Computed values

tetragonal MnCoNiAs in No. 129
functional: r²SCAN
D_calc: 8.43 g/cc
E_compound − E_competing phases: 130 meV per atom
cohesive energy of the solid: 4.05 eV atom⁻¹
density of states at the Fermi level: 0.33 per eV per atom

Zr2IBr2Cl3 in Amm2
functional: r2SCAN+rVV10
total magnetic moment per atom: 0.00 μB per atom

orthorhombic Rb3Mn4F12 in No. 47
functional: r²SCAN
remark: the magnetic order is undecided
total magnetic moment per atom: 1.00 μB per atom

monoclinic NaCuMnSe2 in No. 11
functional: r²SCAN
atomic volume: 20.8 A^3/atom

orthorhombic Cs4CoTiO6 in No. 38
functional: r2SCAN+U
atomic volume: 23.0 A^3/atom

cubic Li9NSe3 in No. 221
functional: r²SCAN
atomic volume: 14.2 A^3/atom

tetragonal GdPdN in No. 129
functional: GGA-PBE
maximum atomic magnetic moment μ_max: 6.79 Bohr magnetons
μ_0M: 1.70 T
Fermi-level spin polarization magnitude: 58 %
energy of the lowest non-ferromagnetic order relative to the ferromagnetic state: 1 meV per magnetic atom

tetragonal NaCrO2 in No. 82
functional: r²SCAN
D_calc: 3.57 g/cc
E_compound − E_competing phases: 354 meV per atom
cohesive energy of the solid: 4.49 eV atom⁻¹

monoclinic FeSc3O6 in No. 8
functional: HSE06
calculated band gap E_g: 4.49 eV

tetragonal ScIBr in No. 87
functional: r2SCAN+rVV10
ΔH_f: -1.50 eV atom⁻¹

trigonal Dy2GeI2 in No. 164
functional: r2SCAN+rVV10
ΔH_f: -1.44 eV atom⁻¹

EuTa4C3N2 in R-3m
functional: r²SCAN
D_calc: 13.28 g/cc
E_compound − E_competing phases: 6 meV per atom
cohesive energy of the solid: 7.61 eV atom⁻¹
density of states at the Fermi level: 0.35 per eV per atom